monoclinic hafnium oxide, F atom occupying an O lattice site complexed with a Zr atom occupying a Hf lattice site, charge 0, spin 1/2, on the O site with 3 Hf at a mean 2.08 Å, about C1 symmetry, nucleus: Hf with 7 O at 2.05 to 2.28 Å, 3.57 Å from the atom with the most spin by r²SCAN on HSE06 geometries (remark: hardly checked against measurements for such a metal; the isotropic part lacks core polarization) => isotropic ¹⁷⁷Hf hyperfine coupling a 5.10 MHz, axial ¹⁷⁷Hf hyperfine coupling b (A∥ = a + 2b) 0.38 MHz
α-cristobalite SiO2(101) surface with 4.9 single silanol groups per nm², Ga atom (bonded to 4 Cl) of intact adsorbed Ga2Cl6, adsorbed at a surface density of 0.61 × 10¹⁴ per cm² by HSE06 ΔSCF on r²SCAN+rVV10 geometries (remark: its lab check passed, but had no case like this; partly dissociated, with a bond stretched by over 18%; its calibration, in a metal, may not carry over) => core-level Ga 2p3/2 binding energy (from the vacuum level of the adsorbate-free surface, calibrated to one measured line) 1124.86 eV